When rhombohedral chromic bromide (0001) (3 Br termination above 2 Cr, from the bulk band edges) is calculated with r2SCAN+U+rVV10, the valence band maximum below the vacuum level is 7.05 eV. We ran HSE06 on monoclinic Ag2ZnF5 (001) (space group Cc) (F termination above Ag, from the bulk band edges) and found that its valence band maximum below the vacuum level is 8.16 eV. We ran r2SCAN on monoclinic sodium yttrium oxide (110) (space group C2/c) (Na termination above O, from the bulk band edges) and found that its valence band maximum below the vacuum level is 4.71 eV. We ran r2SCAN on cubic K4SrU3O12 (100) (space group Im-3m) (O termination above SrU3O8, from the bulk band edges) and found that its valence band maximum below the vacuum level is 5.68 eV. When tetragonal ordered SrTe0.2Se0.8 (110) (space group I4/m) (half a plane of SrTe termination above SrSe, from the bulk band edges) is calculated with HSE06, the valence band maximum below the vacuum level is 5.28 eV. When orthorhombic strontium gallate (100) (space group Ama2) (GaO termination above O, from the bulk band edges) is calculated with HSE06, the valence band maximum below the vacuum level is 8.99 eV. When monoclinic C6H5Br3Se (010) (space group C2/c) (half a plane of Br termination above 2 Se, from the bulk band edges) is calculated with r2SCAN+rVV10, the valence band maximum below the vacuum level is 6.66 eV. When the (001) surface of IrSiTe (space group P21/c) (ending in Te over Si, from the bulk band edges) is calculated with r2SCAN, the valence band maximum below the vacuum level is 5.26 eV.